Calculated properties

When L12 MnNi3 in Pm-3m is calculated with MEAM (force field), the Hill shear modulus is 71.22 GPa, the Young's modulus (Voigt–Reuss–Hill average) is 188.2 GPa, the elastic stiffness coefficient c11 is 238.4 GPa, the elastic stiffness coefficient c12 is 143.4 GPa, the elastic stiffness coefficient c44 is 93.46 GPa and the Poisson's ratio (Hill) is 0.321.